Computed values

We ran DFT (LDA) on B$_{4}$BiAsSb$_{2}$ (#38) (-0.8% biaxial strain in the (001) plane) and found that its onset of strong absorption (10 per μm) is 2.571 eV, its reflectance at 589 nm is 36.55 %, its refractive index at 589 nm is 4.056, its extinction coefficient at 589 nm is 0.087, its refractive index at 193 nm is 1.490 and its extinction coefficient at 193 nm is 3.241.

When Pb$_{4}$HgS$_{3}$Se$_{2}$ (#139) is calculated with DFT (LDA), the formation energy is -0.55 eV/atom.

We ran DFT (LDA) on Zr6CrAs2 (P-62m) and found that its density of states within about 0.2 eV of the Fermi level is 0.885 states/eV per atom.

We ran hybrid DFT (HSE06) on CuRuP (#216) and found that its theoretical band gap is 0.00 eV.

We ran DFT-PBEsol on Pb2NiWO6 (C2/m) and found that its magnetic moment is 0.20 μB/atom.

When ZrBi$_{3}$LiNa$_{2}$S$_{8}$ (#12) is calculated with PET-OMat-S (machine-learned potential), the lowest optical phonon at the zone centre (negative if imaginary) is -62.05 cm⁻¹.

We ran DFT (r2SCAN) on a nanosheet of ordered PbS$_{0.5}$Se$_{0.5}$ and found that its lowest optical phonon at the zone centre (negative if imaginary) is 33.25 cm⁻¹.

We ran DFT-PBEsol on La$_{2}$SbSe (#227) and found that its volume is 30.4 Å³/atom.